Calculated properties

formula & symmetry & case & method & volume per atom [Å3/atom] \\
\hline
trigonal Hg2Cd2STe3 & No. 156 & (0001)-plane biaxial strain: +1% & DFT (PBEsol) & 32.3 \\